DFT results

Within HISS, substitutional chlorine in diamond cubic Si (net spin moment: 1 μB for charge +2, 0 μB for charge +1) (remark: the spin is unsure; may be a broken-symmetry spin state; such values missed their lab check) is found to have a vertical transition energy for radiative electron capture, initial charge state +2 of 0.98 eV, a vertical photoionisation energy for electron release from charge state +1 of 1.30 eV, a vertical PL energy, valence band hole captured by the defect at q = +1 of 0.12 eV and a vertical photoionisation energy for hole release from charge state +2 of 0.45 eV. the gas-phase dissociation ZnH(NiPr2) → ZnH + NiPr2 was studied in r2SCAN-D4//ωB97X-D3(BJ) (remark: not checked against measurements), where its bond cleavage energy at 0 K equals 2.90 eV. Within ωB97M-V/SMD//B3LYP-D4 with 12 explicit outer waters, aqueous C6H4N3⁻ (singlet; ligand, in any protonation state: benzotriazole) is found to have an avg. total IAO charge on outer H₂O of -0.36 e. Within r2SCAN, an O atom (bonded to 2 In and 1 Ga; 3.26 Å from the defect) at interstitial H (charge -1; as a hydroxyl; nearest metals Zn at 2.5 Å, In at 2.7 Å, Ga at 2.9 Å, In at 3.0 Å and In at 3.0 Å) in InGaZnO4 (amorphous, quench rate = 270 K/ps) (remark: such values missed their lab check; a learned potential made the glass; it may ionize in a larger cell; metals trap two of the electrons, and in HSE06 such forms are almost never as stable as charge +1) is found to have a ¹⁷O QCC (C_Q) of 4.08 MHz and an asymmetry η_Q of the quadrupole coupling tensor of 0.45. the elementary step SiCl2I* → SiCl2* + I* on the Si-terminated (210) surface of TiSi (cell with b < c < a) was studied in optB88-vdW//rev-vdW-DF2 (remark: the same calculation in rev-vdW-DF2 missed its lab check), where its energy barrier for the surface reaction from the adsorbed initial state equals 0.04 eV. interstitial hydrogen in amorphous indium gallium zinc oxide (In:Ga:Zn = 2:2:1) was studied in DD-PBE0 + transition-state theory with r2SCAN prefactors (remark: a learned potential made the glass; the activation energy is too high, to judge by measurements), where its σ(E_a) of the defect diffusivity across samples, q = +1, T = 100–400 °C equals 0.09 eV. Within r2SCAN, the hydrogen–vacancy complex (H_i–Vac_O) in ordered Hf0.5Zr0.5O2 (Pc, No. 7) (polar orthorhombic phase, alternating Hf/Zr (001) layers, charge state +1, O site coordinated by 2 Hf (2.04–2.14 Å) and 1 Zr (2.17 Å)) (remark: such values missed their lab check; the H fills the vacancy) is found to have a defect-induced change in the 1s binding energy of one oxygen atom 2.4 Å from the center of the defect (initial-state model, relative to the perfect crystal) of 0.32 eV, a defect-induced change in the 1s binding energy of one oxygen atom 2.6 Å from the center of the defect (initial-state model, relative to the perfect crystal) of 0.28 eV, an O 1s binding-energy shift from the defect-free crystal in the initial-state approximation (average of 3 atoms 2.7 Å from the defect center) of 0.22 eV, an O 1s binding-energy shift from the defect-free crystal in the initial-state approximation (average of 2 atoms 2.8 Å from the defect center) of 0.19 eV, a defect-induced change in the 1s binding energy of one oxygen atom 2.9 Å from the center of the defect (initial-state model, relative to the perfect crystal) of 0.16 eV and a defect-induced change in the 1s binding energy of one oxygen atom 3.0 Å from the center of the defect (initial-state model, relative to the perfect crystal) of 0.16 eV. Within r2SCAN + Boltzmann transport with a constant mean free path, LaOs4Sb12 (Im-3) (r2SCAN structure) (remark: this method missed its lab check) is found to have an effective carrier density derived from the magnitude of the averaged Hall coefficient at 295 K of 0.299 ×10²² cm⁻³ and a Hall mobility μ_H at 295 K per nanometer of mean free path of 5.81 cm² V⁻¹ s⁻¹. The etch step (*O)3Si(CF3) + H2O(g) → (*O)2Si(CF3)(OH) + *OH (H2O breaking the Si-O back bond) on α-cristobalite SiO2(101) surface with 4.9 single silanols/nm² (simulation box with 1.63 nm² in-plane area) was studied in RPBE//r2SCAN+rVV10 (remark: r2SCAN+rVV10 missed its lab check on barriers; a higher saddle may lie on the way), where its E(TS) − E(adsorbed reactants) equals 1.59 eV, its transition-state energy minus the sum of the isolated reactant energies equals 1.36 eV and its E_a,rev equals 0.98 eV. Within r2SCAN+rVV10, the band of the symmetric C-H stretch of CH3 bonded to Si (one mode per cell) at the reacting site before the step Cl* + SiMe3* → SiMe3Cl (earlier: SiMe3Cl dissociates at its bond to Cl) on clean Ru(0001) (computational cell 1.0 nm² in area) (remark: not checked against measurements) is found to have a per-cell infrared absorption intensity for light polarized normal to the surface of 6.1 km/mol. The 12 non-hydroxyl O atoms (those within 4 Å of the defect) at interstitial H (charge -1; as a hydroxyl; nearest metals Zn at 2.6 Å, In at 2.8 Å, In at 2.9 Å, In at 3.1 Å and In at 3.1 Å) in amorphous In-Ga-Zn-O (In:Ga:Zn = 5:1:3) was studied in r2SCAN (remark: not checked against measurements; a learned potential made the glass; metals trap two of the electrons, and in HSE06 such forms are almost never as stable as charge +1; includes a lasting rearrangement of the glass; without the cell's charged background, about 0.2 eV higher per unit of positive charge), where its average initial-state O 1s core-level binding energy shift relative to the same atoms in the defect-free structure equals -0.16 eV. undoped tetragonal ZrO2 (P42/nmc) with charge-uncompensated vacancies on 1.56% of O sites (unstrained Zr32O63 supercell) was studied in HSE06 (remark: not checked against measurements), where its theoretical energy gap (counting any defect levels) equals 2.27 eV. the gas-phase dissociative electron attachment e⁻ + (CF3)2C=CH2 → CF3CCH2⁻ + CF3 (parent molecule: hexafluoroisobutene) was studied in CCSD(T)//ωB97X-D3(BJ) (remark: not checked against measurements), where its thermodynamic threshold energy at 0 K equals 2.66 eV. Within r2SCAN, tetragonal HfO2 (P42/nmc) (ε_xx = ε_yy = 0% referred to the polar phase's (011) plane, this phase's own lowest-energy orientation) (remark: not checked against measurements) is found to have a pseudocubic lattice parameter, shortest axis of 5.051 Å, a length of the middle pseudocubic axis of 5.051 Å and a longest pseudocubic lattice parameter of 5.247 Å. Within r2SCAN + T-matrix and Boltzmann transport, a lithium dopant on a gallium site in β-Ga2O3 (C2/m, No. 12) (tetrahedral Ga site, q = -2, free-carrier scattering neglected, defect concentration 1 × 10²⁰ cm⁻³, lattice parameters b < c < a) (remark: this method missed its lab check on dopants that give free carriers; the defect's scattering is probably a little low; the change in the bonds probably reaches beyond the atoms calculated) is found to have a lattice thermal conductivity along the a axis at 300 K of 13.0 W/m-K, a κ_L along b at 300 K of 20.0 W/m-K and a κ_lat normal to the ab plane at 300 K of 16.4 W/m-K. The etch step ClF3(g) → ClF2 (near the surface, with no covalent bond to it) + F (on 1 S), where the ClF2 is held as an anion (ClF3 breaking its Cl-F bond) on monolayer WS2 (1.39 nm² cell) was studied in HSE06-D3(BJ)//r2SCAN+rVV10 (remark: not checked against measurements), where its E(TS) − E(adsorbed reactants) equals 0.77 eV, its transition-state energy minus the sum of the isolated reactant energies equals 0.44 eV, its E_a,rev equals 0.69 eV and its overall energy barrier (largest rise from any state to a later one) equals 0.77 eV.